Compound & Symmetry & System & Functional & γ_surf [J m-2] \\
\hline
LaPtSbO6 & P312 & (11-20) surface, 7.9 Å film & MACE-MPA-0+D3(BJ) (machine-learned potential) & 1.62 \\